[PBE+D3(BJ)] ordered Hf0.5Zr0.5Se2 (P-3m1), +2.25% biaxial strain in (0001), no Poisson relaxation: strain energy = 10.18 meV atom⁻¹, mean in-plane normal stress in the tension-positive convention = 2.899 GPa